Computed values

Q: What does DFT (r2SCAN) give for ordered Ge₀.₅Si₀.₅O₂ (C2) (+4.5% [001] uniaxial strain)?
A: The electron band mass is 0.60 m_0.

Task: estimate the DFT (PBE) result for α-caesium lead triiodide (Pm3̄m).
Answer: electron band mass 0.18 m_0